Q: What does DD-RSH-CAM give for bromine at the tellurium position in BiSbTe3 [P2/m] (ordered alloy, 1e site, 2 Sb + 4 Bi neighbours at a mean 3.23 Å)?
A: The closest bromine–bismuth distance, charge state +1 is 3.27 angstrom and the Δr(Br) from the lattice site, q = +1 is 0.00 angstrom.